Computed values

Sm6O6TeS2 [P-31m] by PBEsol → maximum site-projected spin moment 5.073 Bohr magnetons
ZnCu2SiS4 [Pmn2_1], Pb-for-Cu substitution, 1 in every 8 substituted by AK13 → calculated widest band gap in the vicinity of the Fermi level 1.041 eV, calculated E_gap (HOMO-LUMO) 0.745 eV; vs experimental value: undoped ZnCu2SiS4 (orthorhombic, wurtzite-derived, Pmn21): band gap 3.25 eV